Calculated properties

formula & system & method & remark & log10 of the equilibrium site occupancy (fraction of sites) by the intact molecule at 400 °C, neglecting reactions \\
\hline
non-crystalline SiO$_2$ with 4.1 surface OH groups per square nanometer & MoO2Cl2 adsorbed on a full inhibitor layer of 1,3-dimethylimidazol-2-ylidene (bound by IMe + H* → C5H9N2*; 0.7 per nm²), 1.45 nm² cell, gas at 10 Pa & transition-state theory on rev-vdW-DF2//r²SCAN+rVV10 & not checked against measurements; one patch of a glass that a learned potential made; the slab has a lower form; with estimated vibrations & -4.0 \\